At the HSE06 level, ScInGe₂O₇ in C2 shows a mean atomic volume of 12.7 A^3/atom.
According to PBE0, Sn₂MgS₂Se in I4/mmm has a calculated VBM–CBM gap of 1.56 eV.
According to PBEsol, Al₂CoTi in P4/mmm has a direction-averaged resistivity scaling figure of merit (ρ0λ) of 9.767 10⁻¹⁶ Ω m², a (ρλ)_ab of 9.571 10⁻¹⁶ Ω m², a ρλ product along [001] of 10.18 10⁻¹⁶ Ω m², a Poisson's ratio from the Hill-averaged bulk and shear moduli of 0.244, a longitudinal wave velocity of the polycrystalline aggregate of 7.346 km/s and a transverse elastic wave velocity in the polycrystal of 4.276 km/s.
According to SevenNet-l3i5 (machine-learned potential), NiRu₂Hf₃ in P4/mmm has an enthalpy of formation of -0.69 eV/atom.
According to optB88-vdW, Lu2AsTe in R-3m has a density of states within about 0.2 eV of the Fermi energy of 0.366 states/eV per atom and a mean Fermi velocity ⟨vF⟩ of 6.166 10⁵ m/s.
According to PBEsol, Li7O2Cl3 in I4/mmm has an enthalpy of formation of -1.88 eV/atom.
At the PBEsol level, V₃TaC₄ in Pm3̄m shows a length of lattice vector a of 4.222 Å, a crystal density of 8.425 g cm⁻³ and a mean nearest-neighbor separation of 2.111 Å.
At the PBEsol level, PbSnGe₄S₂Te₄ in Cm ((001)-plane biaxial strain: +3%, cell clamped out of plane) shows a strain energy of 12.79 meV/atom and a half-trace of the in-plane stress tensor (compression negative) of 2.437 GPa.
At the WC level, TiIn₂ZnO₆ in R3 shows a calculated min. direct gap of 2.529 eV.
At the HSE06 level, MnTi₂B₆ in R3̄m shows a calculated VBM–CBM gap of 0.00 eV.
At the optB88-vdW level, NbTiC in R3m shows a mean atomic volume of 13.7 A^3/atom.
According to LDA, ordered Mg₀.₄Zn₀.₆S₀.₄Te₀.₆ in R3m has an enthalpy of formation of -0.67 eV/atom.